1. Ho2O2Te (holmium oxytelluride) in P-3m1, #164: LAK net magnetic moment 1.58 μB per atom
2. In3PAs2 in P63mc: PBEsol volume 27.2 Å³ per atom
3. Sn2Zr2SrBa3O12 in I4mm, #107: PBEsol volume 14.2 Å³ per atom
4. Cr6PSb5 in R32, on the lattice of Cr6PAs5: PBE net magnetic moment 0.88 μB per atom
5. antifluorite magnesium germanide in Fm-3m, #225, at 1 GPa: r2SCAN+rVV10 mean electron effective mass 0.24 electron masses [experiment: Mg2Ge (Fm-3m) at ambient pressure: electron mass 0.18 m_e]
6. Ni2PtTiSi4 in Pm, #6: PBEsol shortest distance from Ni to its first shell of neighbours 2.311 Å, longest distance from Ni to its first shell of neighbours 2.452 Å
7. AlPO4 (aluminium phosphate) in I-4, #82, +1% (001) biaxial strain: PBEsol theoretical smallest direct gap 5.724 eV
8. Nb2LiNaO6 in R3, #146, +1% (0001) biaxial strain: CHGNet 0.3.0 (machine-learned potential) energy relative to the unstrained cell 0.864 meV/atom, mean in-plane stress, positive in tension 1.175 GPa
9. B5AlSb6 in Cm, #8: SevenNet-0 (machine-learned potential) formation energy 0.32 eV per atom
10. Al3Ga2InP6 in Pm, #6: PET-OMat-S+D3(BJ) (machine-learned potential) (remark: without LO-TO splitting) highest zone-center phonon frequency 457 cm⁻¹
11. ordered Cd0.5Zn0.5Te in P-4m2, #115, -3% (001) biaxial strain: revTPSS volume 30.6 Å³ per atom
12. KRbO in P4/nmm, #129: PBEsol volume 23.5 Å³ per atom
13. ordered Sn0.2Ge0.1Si0.7 in R3m, #160, +3% biaxial strain in (0001), no Poisson relaxation: r2SCAN density of states within about 0.2 eV of the Fermi level 0.026 states/eV per atom, energy relative to the unstrained cell 22.98 meV/atom, mean in-plane stress, positive in tension 5.050 GPa
14. Ba2Mn2VF12 in P-1: r2SCAN net magnetic moment 0.65 μB per atom
15. NiCoBr4, two-dimensional (2D) nanosheet, isotropic in-plane strain of +1.5%: LDA+U ionization potential 7.09 eV
16. Pt4S3Se3Te2 in Pm, #6, under uniaxial strain of +1.5% in the [100] direction: vdW-DF-C09 theoretical band gap 0.00 eV
17. MoTi in Cmmm, #65, under uniaxial strain of +0.5% in the [010] direction: PBE longest distance from Ti to its first shell of neighbours 3.180 Å, mean transverse strain -0.171 %
18. LaSb2FeO6 in R3, at 5 GPa: PBEsol largest spin moment on one atom 3.883 μB
19. GaBN2 in P3m1, #156: PBEsol transverse speed of sound in a polycrystal 5.111 km/s, elastic Debye temperature 827.4 K
20. TiN (titanium nitride): PET-MAD-S 1.6 (machine-learned potential) (remark: without LO-TO splitting) highest zone-center phonon frequency 535 cm⁻¹
21. Ba2ZrSnO6 in P4/mmm: MACE-MPA-0 (machine-learned potential) (remark: without LO-TO splitting) highest zone-center phonon frequency 662 cm⁻¹
22. W3Ge2Si4 in Cm, #8: PET-OMat-S (machine-learned potential) formation energy -0.17 eV per atom
23. Sn2ZrPbO6 in Fm-3m: optB88-vdW theoretical band gap 1.86 eV
24. half-Heusler NiErSb, -2.25% biaxial strain in (001), no Poisson relaxation: r2SCAN mean Fermi velocity 0.182 10⁵ m/s, spin polarisation near the Fermi level -99.03 %, largest spin moment on one atom 2.895 μB